{"compound": "[Co(C3H3O4)(H2O)5]⁺(aq)", "system": "octahedral, quartet, ligand bound by 1 carboxyl O, protonated at carboxyl O; ligand, in any protonation state: malonate", "method": "B3LYP-D4/C-PCM with 12 explicit outer waters", "mean Co–O_carboxyl distance [angstrom]": 2.111, "mean cobalt–oxygen distance for inner-sphere water ligands [angstrom]": 2.142, "H-bond count with outer waters (solute as donor)": 9, "hydrogen-bond number NHB (donor: outer waters, acceptor: solute)": 4}
{"compound": "[Co(C2F3O2)(H2O)5]⁺(aq)", "system": "octahedral, quartet, ligand bound by 1 carboxyl O; ligand, in any protonation state: trifluoroacetate", "method": "B3LYP-D4/C-PCM with 12 explicit outer waters", "mean Co–O_carboxyl distance [angstrom]": 2.130, "mean cobalt–oxygen distance for inner-sphere water ligands [angstrom]": 2.142, "H-bond count with outer waters (solute as donor)": 9, "hydrogen-bond number NHB (donor: outer waters, acceptor: solute)": 6}